Simulation summary

Compound & Space group & Case & Theory & Remark & Result \\
\hline
hydroxylated α-cristobalite SiO₂(101) (single silanols, 4.9 OH/nm²) & - & reaction O-GaEt2* + H2 → O-GaHEt* + C2H6 (co-reactant's ligand exchange; following O-H* + GaEt3 → O-GaEt2* + C2H6; the grafted Ga is bonded to one O and one OH of the surface), 1.63 nm² surface cell & HSE06-D3(BJ)//r²SCAN+rVV10 & - & lowest unoccupied orbital energy of the slab on the vacuum scale after the step, once any gaseous product has left -1.24 eV \\
HCHO* → CH₂* + O* on Si-terminated HfSi(210) (b < c < a) & - & - & r²SCAN+rVV10//rev-vdW-DF2 & not checked against measurements & surface reaction energy ΔE, each adsorbate in its own cell -1.75 eV \\
hydroxylated monoclinic ZrO2(-111), with 4.5 bridging OH per nm² & - & Cl atom (bonded to Si) of intact adsorbed SiHCl3, coverage 0.75 per nm² & r²SCAN on r²SCAN+rVV10 geometries & at best metastable, as a reacted form is lower; a bond of the surface opens & Bader atomic charge q(Cl) in the electronic ground state -0.76 e; atoms-in-molecules (AIM) charge on Cl with the core vacancy present and its charge counted 0.02 e; adsorbate's uptake of Bader electrons in response to core ionisation (overstates the charge transfer) 0.18 \\
Be-doped polar orthorhombic HfO₂ (Pca2₁) with Be on 3.12% of cation sites and charge-compensating vacancies on 1.56% of O sites & - & (111) film, in-plane biaxial strain 0%, a single quasi-random Hf₃₁BeO₆₃ configuration, best (lowest) unconstrained path found for reversing P in 32 f.u. & DFT-LDA & not checked against measurements & polarisation switching barrier 40.8 meV per formula unit \\
amorphous In-Ga oxide (In:Ga = 1:2) & - & O atom (bonded to 2 In and 1 Ga; to 3 In and 1 Ga without the defect; 3.73 Å from the defect) at interstitial H (charge -1; as a hydroxyl; nearest metals Ga at 2.3 Å, In at 2.5 Å, In at 2.5 Å, In at 2.8 Å and Ga at 3.1 Å) & r²SCAN & not checked against measurements; a learned potential made the glass; metals trap two of the electrons, and in HSE06 such forms are almost never as stable as charge +1; includes a lasting rearrangement of the glass; without the cell's charged background, about 0.2 eV higher per unit of positive charge; with the core hole its sign may differ & initial-state chemical shift of the O 1s binding energy from its mean in the defect-free film -0.19 eV; initial-state chemical shift of the O 1s XPS binding energy from the same atom's defect-free value 0.13 eV \\
a-InGaZnO (In:Ga:Zn = 2:1:2) & - & Zn atom (bonded to 4 O; 3.15 Å from the defect) at an O vacancy (charge +2; the missing O was bonded to 1 In and 3 Zn; nearest metals Zn at 1.9 Å, Zn at 2.4 Å, Zn at 2.4 Å, In at 2.6 Å and Zn at 3.1 Å) & LAK on r²SCAN geometries & such values missed their lab check; a learned potential made the glass; the sign means little, as η is near 1 & C_Q(⁶⁷Zn) -14.3 MHz \\
β-Si₃N₄(0001) with OH and NH coverages of 6.0 and 6.0 nm⁻² & - & etch step (*N)2Si(OH)2 + H2O(g) → (*N)Si(OH)3 + *NH (H2O breaking the Si-N back bond; once the site has reacted with 1 H2O; the site also has a dative bond to *NH2), 1.50 nm² supercell & transition-state theory on HSE06-D3(BJ)//r²SCAN+rVV10 with a ωB97M-V cluster correction & r2SCAN+rVV10 missed its lab check on barriers; a higher saddle may lie on the way; includes the relief of any strain from the step before; the surface is metastable, as it has a lower form & log10 of the reaction rate per free site in s⁻¹ from the gas phase at 1 Torr and 250 °C -4.4; log10 of the reaction rate per free site in s⁻¹ from the gas phase at 1 Torr and 600 °C -1.9; log10(k/s⁻¹) for barrier crossing from the adsorbed state at 25 °C -8.8; log10(k/s⁻¹) for barrier crossing from the adsorbed state at 250 °C 0.3; log10(k/s⁻¹) for barrier crossing from the adsorbed state at 600 °C 5.1 \\
hydroxylated α-Al₂O₃(0001) (15.3 bridging OH/nm²) & - & Cl atom (in ClTi; bonded to Ti) of the adsorbed product of the step O-H* + (O)2TiCl2* → (O)3TiCl* + HCl (earlier: TiCl4 binds at O-H and loses Cl as HCl, then the grafted group loses Cl as HCl to another O-H), adsorption density 0.73 nm⁻² & PBEsol ΔSCF on r²SCAN+rVV10 geometries & not checked against measurements; the product may have lower forms & Cl 2p3/2 core-electron binding energy shift (ΔCEBE) relative to Cl bound to Ti in an isolated TiCl₄ molecule -3.12 eV \\
wurtzite gallium nitride & P6₃mc, hexagonal & P–Ca complex (P_N–Ca_Ga), defect charge of +1 & r²SCAN & such values missed their lab check & initial-state N 1s core-level binding energy shift relative to the pristine crystal for an atom 3.8 Å from the defect center 0.20 eV; initial-state N 1s core-level binding energy shift relative to the pristine crystal for an atom 5.6 Å from the defect center 0.72 eV; initial-state N 1s core-level binding energy shift relative to the pristine crystal for an atom 5.7 Å from the defect center 0.69 eV \\
β-gallium oxide & - & Hf–Fe complex (Hf_Ga–Fe_Ga), q = +1, S = 5/2, 6-fold and 6-fold coordinated Ga sites with mean O–Ga distances of 2.00 and 2.00 Å, approximate C1 symmetry & HSE & - & spin population summed over all Fe atoms 4.30 electrons; spin population summed over all Ga atoms 0.03 electrons; spin population summed over all Hf atoms 0.00 electrons; spin population summed over all O atoms 0.66 electrons \\
amorphous oxide of Ga and Zn in the atomic ratio 1:1 & - & O atom (bonded to 2 Ga and 2 Zn; 2.67 Å from the defect) at interstitial H (charge -1; as H on metal; nearest metals Zn at 1.6 Å, Zn at 1.8 Å, Ga at 2.8 Å, Zn at 2.9 Å and Zn at 2.9 Å) & r²SCAN & such values missed their lab check; a learned potential made the glass; usually not the lowest form at this charge & ¹⁷O quadrupole coupling C_Q (eQV_zz/h) 3.27 MHz; η_Q 0.66 \\
ferroelectric o-phase (Pca21) Hf₀.₅Zr₀.₅O₂ (001) layer between two grounded Mo (110) contacts & - & thickness 8 cation layers, ordered alloy, in-plane biaxial strain -2%, bcc-Mo strained to the film's lattice, single domain, abrupt interfaces, cubic fluorite as the polarization reference & RPBE on r²SCAN+rVV10 geometries & not checked against measurements & E_⊥ in the film (normal to the film plane, negative if opposing P) 1.4 MV/cm \\